At the r2SCAN meta-GGA level, Hf3TiO8 (P-1) shows an O vacancy formation energy E$_{vac}$ at the surface of 4.65 eV.

According to r²SCAN+rVV10, orthorhombic Pd$_{5}$Cu$_{3}$ (Cmmm) has a surface energy of the most stable facet and termination of 1.80 J/m² and a work function Φ for the most stable facet and termination of 5.19 eV.

According to HSE06 with spin-orbit coupling where it matters, at 300 K, Cu2Al2Te3Se (C2) has a m*$_{DOS}$,h (HSE06) of 0.53 mₑ.

According to r2SCAN meta-GGA, cubic Ba$_{2}$ZnReO$_{6}$ (Fm-3m) has a formation energy per atom of -2.40 eV per atom.

At the HSE06 with spin-orbit coupling level, orthorhombic Ca$_{2}$MgBi$_{2}$ (Cmc2$_{1}$) shows an offset of the lowest direct bandgap above the fundamental bandgap (HSE06 hybrid functional with spin–orbit interaction) of 0.32 eV and a decrease in the HSE06 bandgap on including SOC of 0.53 eV.

According to r2SCAN meta-GGA, RhAl2 (Fd-3m) has a formation energy of the most stable exchange antisite pair of 1.51 eV.

At the r2SCAN meta-GGA level, ZrTi7V16O56 (R-3) shows a ρ of 2.85 g/cc, a signed distance to the hull of all other phases (positive above) of 0 meV/atom and a cohesive energy per atom of 6.17 eV per atom.

At the r2SCAN meta-GGA level, cubic Sr$_{3}$PbO$_{4}$ (Pm-3m) shows a ρ of 6.41 g/cc, a signed distance to the hull of all other phases (positive above) of 26 meV/atom and a cohesive energy per atom of 4.95 eV per atom.

According to r2SCAN meta-GGA, the (201) surface of Mn2Pt5Ge (Pbam) has a surface energy of 1.47 J/m².

According to r2SCAN meta-GGA, monoclinic ZnTiNb$_{2}$O$_{8}$ (Cm) has a net magnetic moment μ of 0.00 μB/atom.

At the r2SCAN meta-GGA level, orthorhombic LiCoN (Pmma) shows a ρ of 4.14 g/cc, a signed distance to the hull of all other phases (positive above) of 88 meV/atom, a cohesive energy per atom of 3.88 eV per atom and a N(E$_{F}$) of 0.10 per eV per atom.

According to r²SCAN0, orthorhombic SrCa$_{24}$Mg$_{7}$O$_{32}$ (Fmmm) has a ρ of 3.51 g/cc and a signed distance to the hull of all other phases (positive above) of 89 meV/atom.